Y(Sn) in kesterite copper zinc tin selenide (1 out of 4) was studied in PET-OMAD-S (machine-learned potential), where its substitution energy equals -2.57 eV.
Neutral Va(Sc) (next to 1 Cu and 1 Ru) in Sc8RuCu2 (P-1) (33-atom supercell, elemental reference states) was studied in PET-OMat-S (machine-learned potential) (remark: doubtful: a label or description may not fit the structure that was computed), where its defect formation energy equals 1.69 eV.